Simulation summary

r²SCAN run on ordered Sn0.1Ge0.7Si0.2 (Cm, #8), neutral germanium-on-silicon antisite (next to 3 Ge and 1 Sn), supercell size: 40 atoms finished: mean radial displacement of the defect's first coordination shell (positive outward) = 0.034 Å, maximum atomic displacement in the host lattice = 0.043 Å
GGA-PBEsol run on NiPtFeMn (P4mm, #99), neutral vacant platinum site, supercell size: 32 atoms finished: mean radial displacement of the defect's first coordination shell (positive outward) = -0.050 Å, maximum atomic displacement in the host lattice = 0.060 Å
GGA-PBE run on (0001) hexagonal Gd2O3 surface (P-3m1, #164), t_film = 5.8 Å (remark: doubtful: it includes the strain energy of another functional's geometry) finished: surface energy per unit area = 0.64 J/m2
MACE-MPA-0 (machine-learned potential) run on (001) CuCo surface (P2/m, #10), t_film = 6.1 Å finished: surface energy per unit area = 1.62 J/m2